Computed values

| Compound | Symmetry | System | Theory | Specific surface energy [J/m²] |
|---|---|---|---|---|
| intermetallic TiMoFe2(110) | P4/mmm | 6.3 Å slab | DFT (PBE) | 2.38 |